DFT results

compound  symmetry  case  functional  remark  result
β-silicon nitride  -  interstitial carbon atom, q = +2  r2SCAN  such values missed their lab check  initial-state N 1s binding-energy shift from the perfect crystal (mean over 2 atoms 1.4 Å from the defect's centre) 3.79 eV; initial-state N 1s binding-energy shift from the perfect crystal (one atom 2.3 Å from the defect's centre, the lower in value of 2 sorts there) 1.26 eV; initial-state N 1s binding-energy shift from the perfect crystal (one atom 2.3 Å from the defect's centre, the higher in value of 2 sorts there) 1.84 eV; initial-state N 1s binding-energy shift from the perfect crystal (mean over 2 atoms 2.7 Å from the defect's centre) 0.98 eV; initial-state N 1s binding-energy shift from the perfect crystal (one atom 3.1 Å from the defect's centre) 1.23 eV; initial-state N 1s binding-energy shift from the perfect crystal (one atom 3.4 Å from the defect's centre) 1.13 eV
gallium nitride (GaN)  -  complex of substitutional tin on the gallium site and a gallium vacancy defect, q = -2  r2SCAN  such values missed their lab check  initial-state N 1s binding-energy shift from the perfect crystal (one atom 1.3 Å from the defect's centre) -1.60 eV; initial-state N 1s binding-energy shift from the perfect crystal (one atom 2.2 Å from the defect's centre) -1.98 eV; initial-state N 1s binding-energy shift from the perfect crystal (mean over 2 atoms 2.6 Å from the defect's centre) -0.29 eV; initial-state N 1s binding-energy shift from the perfect crystal (mean over 2 atoms 3.2 Å from the defect's centre) -2.27 eV; initial-state N 1s binding-energy shift from the perfect crystal (one atom 3.5 Å from the defect's centre) -0.38 eV
aluminum nitride (AlN)  -  substitutional calcium on the aluminum site, q = -1  r2SCAN  such values missed their lab check  initial-state N 1s binding-energy shift from the perfect crystal (mean over 3 atoms 2.2 Å from the defect's centre, the lower in value of 2 sorts there) -1.46 eV; initial-state N 1s binding-energy shift from the perfect crystal (one atom 2.2 Å from the defect's centre, the higher in value of 2 sorts there) -1.15 eV; initial-state N 1s binding-energy shift from the perfect crystal (one atom 3.0 Å from the defect's centre) -0.17 eV
h-boron nitride  P63/mmc, no. 194  substitutional carbon on the boron site, using measured cell parameters, net charge +1  r2SCAN  such values missed their lab check  initial-state N 1s binding-energy shift from the perfect crystal (mean over 3 atoms 1.4 Å from the defect's centre) 2.78 eV; initial-state N 1s binding-energy shift from the perfect crystal (mean over 3 atoms 2.9 Å from the defect's centre) 1.13 eV; initial-state N 1s binding-energy shift from the perfect crystal (mean over 2 atoms 3.3 Å from the defect's centre) 0.57 eV